Task: estimate the r2SCAN+rVV10 result for CdZn$_3$Se$_4$ in P$\bar{4}$3m, #215 (remark: without LO-TO splitting).
Answer: highest-frequency Γ mode without LO–TO splitting 212 1/cm

Task: estimate the HSEsol result for HgBeS$_2$ in I$\bar{4}$2d, #122 (remark: without LO-TO splitting).
Answer: highest-frequency Γ mode without LO–TO splitting 548 1/cm

Task: estimate the HSE06 result for Mg$_3$Se$_2$S in Cc, #9 (remark: without LO-TO splitting).
Answer: highest-frequency Γ mode without LO–TO splitting 330 1/cm

Task: estimate the r2SCAN result for Ba2Hf7O16 in R-3 (remark: without LO-TO splitting).
Answer: highest-frequency Γ mode without LO–TO splitting 772 1/cm